Calculated properties

At the RPBE ΔSCF on r2SCAN+rVV10 geometries level, a Cl atom (in ClSi; bonded to Si) of reacted SiCl4 (split into ClSi (on Mo) and 3 × Cl (on Mo)) on bare Mo(110) (coverage 0.89 per nm²) (remark: its lab check passed, but had no case like this; other products may be lower) shows a Cl 2p3/2 binding energy (referenced to the Fermi level, calibrated to one measured line) of 198.88 eV.
According to r2SCAN ΔSCF on r2SCAN+rVV10 geometries, a Cl atom (bonded to Si; Cl-Si 2.03 Å; one of 4 alike) of intact adsorbed Si2Cl6 on a-Al2O3 (7.2 OH/nm²) (surface coverage 0.90 nm⁻²) (remark: its lab check passed, but had no case like this; one small patch, and a learned potential made the glass; the surface is metastable, as it has a lower form; a bond of the surface opens) has a binding energy E_b of the chlorine 2p3/2 level with respect to the vacuum level of the surface without adsorbates (calibrated to one measured line) of 204.80 eV.
According to r2SCAN ΔSCF on r2SCAN+rVV10 geometries, a Cl atom (in Cl2MoO; bonded to Mo; Cl-Mo 2.32 Å) of reacted MoOCl4 (split into Cl2MoO (on Si) and 2 × Cl (on Si)) on unpassivated silicon (100) in the p(2×2) tilted-dimer structure (surface coverage 0.85 nm⁻²) (remark: its lab check passed, but had no case like this; other products may be lower; less sure, as electrons probably drifted into a level that the hole pulls down) has a binding energy E_b of the chlorine 2p3/2 level with respect to the vacuum level of the surface without adsorbates (calibrated to one measured line) of 204.27 eV.
According to PBEsol ΔSCF on r2SCAN+rVV10 geometries, a Cl atom (bonded to V; accepting an H bond from O; one of 3 alike) of intact adsorbed VOCl3 on α-cristobalite SiO2(101) with 4.9 single silanols per nm² (coverage 0.61 per nm²) (remark: its lab check passed, but had no case like this) has a binding energy E_b of the chlorine 2p3/2 level with respect to the vacuum level of the surface without adsorbates (calibrated to one measured line) of 204.94 eV.
According to PBEsol ΔSCF on r2SCAN+rVV10 geometries, a Cl atom (bonded to Mg of the surface) of reacted SiMe3Cl (split into C3H9Si (on O) and Cl (on Mg)) on pristine MgO(100) (surface coverage 0.71 nm⁻²) (remark: its lab check passed, but had no case like this; other products may be lower) has a binding energy E_b of the chlorine 2p3/2 level with respect to the vacuum level of the surface without adsorbates (calibrated to one measured line) of 201.26 eV.
At the r2SCAN ΔSCF on r2SCAN+rVV10 geometries level, a Cl atom (bonded to Al and 2 Ru of the surface) of reacted TiCl4 (split into Cl3Ti (on Al and Ru) and Cl (on Al and Ru)) on bare RuAl(110) (coverage 1.00 per nm²) (remark: its lab check passed, but had no case like this; other products may be lower) shows a Cl 2p3/2 binding energy (referenced to the Fermi level, calibrated to one measured line) of 198.84 eV.
According to PBEsol ΔSCF on r2SCAN+rVV10 geometries, a Cl atom (bonded to Ta; accepting an H bond from N; one of 4 alike) of intact adsorbed TaCl5 on β-Si3N4 (0001) facet functionalized with NH2 at 6.0/nm² and NH at 6.0/nm² (surface coverage 0.67 nm⁻²) (remark: its lab check passed, but had no case like this; a bond of the surface opens) has a binding energy E_b of the chlorine 2p3/2 level with respect to the vacuum level of the surface without adsorbates (calibrated to one measured line) of 202.04 eV.
At the RPBE ΔSCF on r2SCAN+rVV10 geometries level, a Cl atom (bonded to B) of intact adsorbed BCl3 on Ru(0001)-(2×2) with 0.25 ML of O in hcp sites (surface coverage 0.99 nm⁻²) (remark: its lab check passed, but had no case like this; at best metastable, as a reacted form is lower) shows a Cl 2p3/2 binding energy (referenced to the Fermi level, calibrated to one measured line) of 198.76 eV.
According to r2SCAN ΔSCF on r2SCAN+rVV10 geometries, a Cl atom (in CH3Cl2Si; bonded to Si) of reacted SiMeCl3 (split into CH3Cl2Si (on Ni and Si) and Cl (on Si)) on clean NiSi(010) (Pnma setting, b the shortest axis) (surface coverage 0.89 nm⁻²) (remark: its lab check passed, but had no case like this; the thin slab distorts; the surface is metastable, as it has a lower form; other products may be lower) has a Cl 2p3/2 binding energy (referenced to the Fermi level, calibrated to one measured line) of 199.49 eV.
According to r2SCAN ΔSCF on r2SCAN+rVV10 geometries, a Cl atom (in Cl3Ti; bonded to Ti, and to Hf of the surface) of reacted TiCl4 (split into Cl3Ti (on Hf and O) and Cl (on Hf)) on clean monoclinic HfO2(001) surface (surface coverage 0.95 nm⁻²) (remark: its lab check passed, but had no case like this; the surface is metastable, as it has a lower form; other products may be lower) has a binding energy E_b of the chlorine 2p3/2 level with respect to the vacuum level of the surface without adsorbates (calibrated to one measured line) of 204.55 eV.
According to r2SCAN ΔSCF on r2SCAN+rVV10 geometries, a Cl atom (bonded to Al of the surface) of reacted SiCl4 (split into Cl3Si (on Al and N) and Cl (on Al)) on pristine AlN(10-10) (surface coverage 1.08 nm⁻²) (remark: its lab check passed, but had no case like this; other products may be lower) has a binding energy E_b of the chlorine 2p3/2 level with respect to the vacuum level of the surface without adsorbates (calibrated to one measured line) of 203.56 eV.
At the RPBE ΔSCF on r2SCAN+rVV10 geometries level, a Cl atom (in Cl2MoO; bonded to Mo, and to Co of the surface) of reacted MoOCl4 (split into Cl2MoO (on Co) and 2 × Cl (on Co)) on bare Co(0001) (coverage 1.19 per nm²) (remark: its lab check passed, but had no case like this; other products may be lower) shows a Cl 2p3/2 binding energy (referenced to the Fermi level, calibrated to one measured line) of 198.72 eV.
According to r2SCAN ΔSCF on r2SCAN+rVV10 geometries, a Cl atom (in Cl2Ga; bonded to Ga) of reacted GaCl3 (split into Cl2Ga (on Al and Ni) and Cl (on Al and Ni)) on pristine NiAl(110) (surface coverage 1.08 nm⁻²) (remark: its lab check passed, but had no case like this; other products may be lower) has a Cl 2p3/2 binding energy (referenced to the Fermi level, calibrated to one measured line) of 198.50 eV.
According to PBEsol ΔSCF on r2SCAN+rVV10 geometries, a Cl atom (bonded to Si, and to Rh of the surface) of intact adsorbed SiMe3Cl on pristine Rh(111) (surface coverage 1.01 nm⁻²) (remark: its lab check passed, but had no case like this; at best metastable, as a reacted form is lower) has a Cl 2p3/2 binding energy (referenced to the Fermi level, calibrated to one measured line) of 199.48 eV.
According to HSE06 ΔSCF on r2SCAN+rVV10 geometries, a Cl atom (bonded to Ga of the surface) of the adsorbed product of the step HfCl4 → HfCl3* + Cl* on pristine GaAs(110) (surface coverage 0.74 nm⁻²) (remark: its lab check passed, but had no case like this; the product may have lower forms) has a binding energy E_b of the chlorine 2p3/2 level with respect to the vacuum level of the surface without adsorbates (calibrated to one measured line) of 202.82 eV.
At the RPBE ΔSCF on r2SCAN+rVV10 geometries level, a Cl atom (bonded to 3 Cu of the surface; one of 2 alike) of reacted Cl2 (split into 2 × Cl (on Cu)) on pristine Cu(111) (surface coverage 1.14 nm⁻²) (remark: other products may be lower) shows a Cl 2p3/2 binding energy (referenced to the Fermi level, calibrated to one measured line) of 198.37 eV.
According to RPBE ΔSCF on r2SCAN+rVV10 geometries, a Cl atom (bonded to Si, and to Ir of the surface) of intact adsorbed SiMe3Cl on Ir(111), with a quarter layer of O in fcc hollows (2×2) (coverage 0.98 per nm²) (remark: its lab check passed, but had no case like this; at best metastable, as a reacted form is lower) has a Cl 2p3/2 binding energy (referenced to the Fermi level, calibrated to one measured line) of 199.24 eV.
At the r2SCAN ΔSCF on r2SCAN+rVV10 geometries level, a Cl atom (in Cl2Ti; bonded to Ti, and to W of the surface; one of 2 alike) of reacted TiCl4 (split into Cl2Ti (on W) and 2 × Cl (on W)) on pristine W(110) (surface coverage 0.88 nm⁻²) (remark: its lab check passed, but had no case like this; other products may be lower) shows a Cl 2p3/2 binding energy (referenced to the Fermi level, calibrated to one measured line) of 198.97 eV.
At the HSE06 ΔSCF on r2SCAN+rVV10 geometries level, a Cl atom (in Cl3Hf; bonded to Hf) of the adsorbed product of the step O-H* + HfCl4 → O-HfCl3* + HCl on OH-terminated m-ZrO2(-111) (4.5 bridging OH nm⁻²) (surface coverage 0.75 nm⁻²) (remark: its lab check passed, but had no case like this; the product may have lower forms) shows a binding energy E_b of the chlorine 2p3/2 level with respect to the vacuum level of the surface without adsorbates (calibrated to one measured line) of 203.20 eV.
At the HSE06 ΔSCF on r2SCAN+rVV10 geometries level, a Cl atom (in Cl3Hf; bonded to Hf, and to Ti of the surface; one of 2 alike) of the adsorbed product of the step HfCl4 → HfCl3* + Cl* on clean anatase TiO2(101) (surface coverage 0.86 nm⁻²) (remark: its lab check passed, but had no case like this; the product may have lower forms) shows a binding energy E_b of the chlorine 2p3/2 level with respect to the vacuum level of the surface without adsorbates (calibrated to one measured line) of 203.81 eV.
At the r2SCAN ΔSCF on r2SCAN+rVV10 geometries level, a Cl atom (bonded to Ta; Cl-Ta 2.35 Å) of intact adsorbed TaCl5 on amorphous InGaZnO4 with 6.9 OH per nm² (coverage 0.86 per nm²) (remark: its lab check passed, but had no case like this; one small patch, and a learned potential made the glass; the surface is metastable, as it has a lower form; at best metastable, as a reacted form is lower; a bond of the surface opens) shows a binding energy E_b of the chlorine 2p3/2 level with respect to the vacuum level of the surface without adsorbates (calibrated to one measured line) of 202.98 eV.